First-principles data

## Sc4CS3 (#139), Se substitutional on S (Se_S) (site 2 of 2), 1/12 substitution
vdW-DF2 results
near-Fermi-level density of states (DOS, window half-width ≈ 0.4 eV): 0.389 states/eV per atom

## Zr3NiCu2Al3 (10-10) surface (#189), 16.9 Å thick
HSE06 results
WF: 3.27 eV

## Al2B5N7 (C2)
LDA results
calculated largest energy gap near the Fermi level: 3.611 eV
calculated E_LUMO − E_HOMO: 3.611 eV

## W4Mo5 (#139)
HSE06 results
calculated energy gap: 0.00 eV